ωB97M-V//ωB97X-D3(BJ) run on reactant complex of the gas-phase ligand exchange Ir(hfac)(CO)2 + BH3 → IrH(CO)2 + BH2OC(CF3)(CHC(CF3)(O)), singlet; hfac: hexafluoroacetylacetonate (remark: not checked against measurements) finished: enthalpy at 298 K relative to the separated reactants = -46.5 kJ/mol
r²SCAN with a full core hole run on a-InGaZnO4 model prepared by cooling at 270 K/ps, random O atom, defect-free (remark: such values missed their lab check; a learned potential made the glass) finished: onset of the O K-edge absorption (where the cross-section reaches 0.25 Mb, with 1 eV broadening, calibrated to ZnO's measured peak, mean over the 7 sites where it's bonded to 1 In, 1 Ga and 2 Zn) = 532.28 eV, onset of the O K-edge absorption (where the cross-section reaches 0.25 Mb, with 1 eV broadening, calibrated to ZnO's measured peak, mean over the 5 sites where it's bonded to 1 In and 3 Zn) = 531.85 eV, centroid of the O K-edge absorption (over 528 to 548 eV, with 1 eV broadening, calibrated to ZnO's measured peak, mean over 64 sites) = 538.49 eV, centroid of the O K-edge absorption (over 528 to 548 eV, with 1 eV broadening, calibrated to ZnO's measured peak, lowest of 64 sites) = 537.90 eV, centroid of the O K-edge absorption (over 528 to 548 eV, with 1 eV broadening, calibrated to ZnO's measured peak, highest of 64 sites) = 538.96 eV
r²SCAN+rVV10 run on bare, unpassivated NiSi(010) (space group No. 62, Pnma setting, b shortest), C atom (bonded to 2 H, N and C; one of 4 alike) of intact adsorbed Hf(NEtMe)4, coverage 0.44 per nm² (remark: the thin slab distorts; the surface is metastable, as it has a lower form) finished: shortest bond length C-H = 1.08 Å, longest bond length C-H = 1.10 Å, bond length C-N = 1.46 Å, bond length C-C = 1.53 Å, height above the adsorbate-free surface's top heavy atom = 5.3 Å
HSE06 run on an In vacancy near the interface of Al2O3 on cation-terminated In0.5Ga0.5As(001), 0.3 Å into the In0.5Ga0.5As from interface 2, the lower cation-terminated (001) face of In0.5Ga0.5As against Al2O3, at a site bonded to 2 As + 3 O (remark: one site in one model; one charge is only metastable; includes a wider rearrangement of the stack; this method missed its lab check) finished: vertical level above valence band of In0.5Ga0.5As (charge -2 to -3) = 1.10 eV, relaxation energy after the vertical transition (charge -2 to -3) = 0.30 eV, vertical level above valence band of In0.5Ga0.5As (charge -3 to -2) = 0.47 eV, relaxation energy after the vertical transition (charge -3 to -2) = 0.34 eV, mass-weighted displacement ΔQ between the charge states (-2/-3) = 6.0 amu^½ Å
rev-vdW-DF2 run on bare W(110), ordered monolayer of the thiol C11H25NS (R-SH → RS* + ½ H2, R = 11-aminoundecyl), 3.54 molecules per nm², 1 per cell (remark: this kind of calculation missed its lab check; such tilts were far too large) finished: tilt of the tails from the surface normal = 50 degrees
r²SCAN+rVV10 run on antipolar orthorhombic (Pbca) Hf0.75Zr0.25O2 with Sc on 12.5% of the cation sites and compensating vacancies on 3.12% of the O sites, stress-free, one quasi-random Hf21Zr7Sc4O62 cell finished: effective coordination number of Sc = 6.3, mean bond length of Sc = 2.138 Å, effective coordination number of Hf = 6.7, mean bond length of Hf = 2.125 Å, effective coordination number of Zr = 6.4, mean bond length of Zr = 2.138 Å
r²SCAN on r²SCAN+rVV10 geometries run on hydroxylated monoclinic ZrO2(-111), with 4.5 bridging OH per nm², surface Zr atom (bonded to 2 H and 6 O; 1.7 Å below the adsorbate-free surface's top heavy atom) beside intact adsorbed SiH3(NiPr2), coverage 0.75 per nm² (remark: a bond of the surface opens) finished: Bader charge of Zr (ground state) = 2.52 e, Bader charge of Zr (with the core hole, counting its charge) = 2.51 e
ωB97M-V//ωB97X-D3(BJ) run on the gas-phase dissociative ionization e⁻ + InMe2(iPr-amd) → InMe2 + iPr-amd⁺ (rearranged) + 2 e⁻, iPr-amd: N,N'-diisopropylacetamidinato (remark: not checked against measurements) finished: thermochemical threshold energy at 0 K = 9.28 eV